First-principles data

- gas-phase reaction Ge(NMe2)2(OiPr)2 → Ge(NMe2)2(OiPr) + OiPr: a collision-limit estimate on PBE0-D3(BJ) (remark: not checked against measurements) log10 of an upper bound on the high-pressure rate constant in s⁻¹ (200 °C) -19.4, log10 of an upper bound on the high-pressure rate constant in s⁻¹ (300 °C) -12.3, log10 of an upper bound on the high-pressure rate constant in s⁻¹ (400 °C) -7.3
- amorphous Si3N4, surface groups: 4.3 NH2/nm² + 4.3 NH/nm², reaction N-H* + HfCpCl3 → N-Hf(C5H5)Cl2* + HCl (HfCpCl3 = trichloro(cyclopentadienyl)hafnium), 1.16 nm² surface unit cell, gas-phase pressure of 10 Pa: transition-state theory on r²SCAN+rVV10 (remark: this method missed its lab check on sticking probabilities; its edge-sharing tetrahedra may be unusually reactive; one patch of a glass that a learned potential made; the adsorbed by-product has given its proton to another atom; the slab has a lower form) log10 of the net rate per site in s⁻¹, ignoring competing reactions (150 °C) 2.8, log10 of the net rate per site in s⁻¹, ignoring competing reactions (250 °C) 2.4, log10 of the net rate per site in s⁻¹, ignoring competing reactions (350 °C) 1.5, log10 of the net rate per site in s⁻¹, ignoring competing reactions (450 °C) 0.9
- Rh(C2H4)(acac) adsorbed on Rh(111), acac: acetylacetonate: r²SCAN+rVV10//rev-vdW-DF2 (remark: the same calculation in rev-vdW-DF2 missed its lab check; the slab's lower magnetic state isn't used) formation energy (against Rh(s), CH4(g), H2O(g) and H2(g)) 6.76 eV
- the gas-phase dissociative electron attachment e⁻ + NbO(OH)3 → Nb(OH)3⁻ + O: r²SCAN-D4//ωB97X-D3(BJ) (remark: not checked against measurements) thermochemical threshold energy at 0 K 7.69 eV